| Formula | Space group | System | Functional | Result |
|---|---|---|---|---|
| Zn<sub>6</sub>S<sub>5</sub>Te | Cm, No. 8 | -1% uniaxial strain parallel to [010] | PBEsol | strain energy per atom 0.584 meV atom⁻¹; σ (uniaxial, tension positive) -0.913 GPa |
| CsRbGeCl<sub>4</sub> | I4mm, No. 107 | +2% [110] uniaxial strain, lateral dimensions fixed | PBEsol | strain energy per atom 1.294 meV atom⁻¹; σ (uniaxial, tension positive) 0.635 GPa |
| Na₂K₃RbAs₂ | P3m1 | -3% strain along the [112̄0] axis, no transverse cell relaxation | vdW-DF-cx | strain energy per atom 3.366 meV atom⁻¹; σ (uniaxial, tension positive) -1.149 GPa |
| BaAl2O4 | Ama2 | -1% biaxial strain in the (001) plane | r2SCAN | strain energy per atom 1.876 meV atom⁻¹; mean in-plane stress (negative in compression) -2.050 GPa |
| Rb<sub>2</sub>BiSbO<sub>4</sub> | C2, No. 5 | +1.5% uniaxial strain parallel to [100] | r2SCAN | strain energy per atom 0.492 meV atom⁻¹; σ (uniaxial, tension positive) 0.496 GPa |
| CdZn<sub>2</sub>Te<sub>3</sub> | Cc, No. 9 | biaxial ε<sub>∥</sub> = +0.75%, (001) plane | SevenNet-l3i5+D3(BJ) (machine-learned potential) | strain energy per atom 0.898 meV atom⁻¹; mean in-plane stress (negative in compression) 0.629 GPa |
| Al<sub>4</sub>PAsSb<sub>2</sub> | R3m, No. 160 | +2.4% shear, axes [1-100] and [11-20] | r2SCAN | strain energy per atom 1.901 meV atom⁻¹; shear stress 0.998 GPa |
| MnGa2S4 | I-4 | +3% biaxial strain in the (001) plane, other dimensions held | SevenNet-0 (machine-learned potential) | strain energy per atom 9.657 meV atom⁻¹; mean in-plane stress (negative in compression) 2.167 GPa |